Calculated properties

ωB97X-D3(BJ) gives gaseous SnH2I⁺ (singlet, cation of: dihydridoiodotin) a harmonic normal-mode frequency no. 1 of 6 counted from the lowest of 269 cm^-1, a harmonic normal-mode frequency no. 2 of 6 counted from the lowest of 420 cm^-1, a harmonic normal-mode frequency no. 3 of 6 counted from the lowest of 540 cm^-1, a harmonic normal-mode frequency no. 4 of 6 counted from the lowest of 673 cm^-1, a harmonic normal-mode frequency no. 5 of 6 counted from the lowest of 2054 cm^-1 and a harmonic normal-mode frequency no. 6 of 6 counted from the lowest of 2082 cm^-1.